{"formula": "α-quartz SiO2(0001) with 9.7 F per nm², after replacing 4.2 O per nm² by 2 F each", "case": "removal of one surface atom as SiF4(g), 1.44 nm² cell", "xc": "HSE06//r2SCAN+rVV10", "remark": "not checked against measurements; an upper bound", "ΔE_removal at the most favorable site found, with any ligands drawn from the surface [eV]": 1.07}
{"formula": "Zn_3 on hydroxylated m-HfO2(-111) (2.3 terminal and 2.3 bridging OH groups per nm²)", "case": "lowest heaped or upright form", "xc": "r2SCAN+rVV10", "shortest Zn-Zn internuclear distance in the cluster [Å]": 2.66, "shortest distance to a surface O atom [Å]": 2.14, "overall charge state of the cluster from Bader charge analysis [e]": 0.15, "sum of the Hirshfeld spin moments of the cluster atoms [μB]": 0.0, "adhesion energy of the cluster to the support, without cluster relaxation energy (positive = attractive) [eV]": 1.06}
{"formula": "diamond cubic Si", "case": "(Se_Si + Bi_Si) complex, net spin 0 μB at charge +1 and 1 μB at charge 0", "xc": "HSE06 hybrid DFT", "remark": "it has rearranged away from the named sites; such values missed their lab check", "FWHM at 0 K of the luminescence from electron capture by a centre of charge +1 [eV]": 0.07, "spectral width of the emission at T = 0 K (h⁺ capture, initial q = 0) [eV]": 0.08}
{"formula": "I adatom on Ru(0001) already carrying 5.9 CH3 species/nm²", "case": "1.02 nm² cell", "xc": "RPBE//rev-vdW-DF2", "remark": "the same calculation in rev-vdW-DF2 missed its lab check on clean surfaces", "adsorption energy ΔE_ads (exothermic negative) [eV]": -2.70, "change in E_ads with respect to the pristine surface (positive = less strongly bound) [eV]": 0.27}